[TASK] In-site Ti near the a-HfO₂/a-In₂O₃ interface, a-In₂O₃ side of interface 1, d = 3.0 Å (remark: one site in one model; a metastable level in HSE06; the glass itself may hold the carrier; the same calculation in HSE06 missed its lab check): Et − Ev (+3/+2), a-In₂O₃ = 0.84 eV, Et − Ev (+2/+1), a-In₂O₃ = 0.21 eV